Compound  Case  Functional  Remark  E_seg(Ca) vs. slab center, negative means segregation is favored [eV per Ca]
free-standing (001) slab of polar orthorhombic (Pca21) ZrO2 with 6 cation layers  polar axis along c, 1×2 supercell (53 Å²) with 2 OH⁻ adsorbed on the positive surface and 2 H⁺ on the negative surface, 1 Ca substituting for Zr and 1 oxygen vacancy, dopants in the outermost cation layer of the positive polar surface  one-shot HSE06 on r2SCAN+rVV10 orbitals and geometries  the same calculation in r2SCAN+rVV10 missed its lab check; the doped film is only metastable; includes a rearrangement of a face with the dopants in the middle  -0.345
vacuum-separated HfO2 (-111) slab containing 6 cation layers and constructed from the monoclinic structure (space group P21/c)  clean film with 1 Ca on the Hf sublattice and 1 O vacancy per cell (A = 44 Å²), Ca in the second-outermost cation layer  one-shot HSE06 on r2SCAN+rVV10 orbitals and geometries  the same calculation in r2SCAN+rVV10 missed its lab check; includes a move of the O vacancy to the surface  -0.915